Computed values

## Li4CuPu3S8 (space group R-3m)
DFT-r2SCAN results
states at Fermi level with spin-orbit coupling: 0.82 per eV per atom

## Ag2Ga2Bi (space group P4/mbm, #127)
DFT-r2SCAN results
states at Fermi level with spin-orbit coupling: 0.37 per eV per atom

## ThPa2O6 (space group P-3m1, #164)
DFT-r2SCAN results
states at Fermi level with spin-orbit coupling: 0.61 per eV per atom

## Au8InSb4 (space group P-1)
DFT-r2SCAN results
states at Fermi level with spin-orbit coupling: 0.36 per eV per atom

## CaIrAl4Si2 (space group P4/mmm)
DFT-r2SCAN results
states at Fermi level with spin-orbit coupling: 0.18 per eV per atom
cohesive energy with spin-orbit coupling: 4.61 eV/atom

## Tl3ScPu3S8 (space group R-3m, #166)
r2SCAN+rVV10 results
states at Fermi level with spin-orbit coupling: 0.62 per eV per atom

## TaPd5Pt2 (space group Pbam, #55)
DFT-r2SCAN results
states at Fermi level with spin-orbit coupling: 0.66 per eV per atom

## VWCr3 (space group Cmcm, #63)
DFT-r2SCAN results
states at Fermi level with spin-orbit coupling: 0.39 per eV per atom
cohesive energy with spin-orbit coupling: 4.47 eV/atom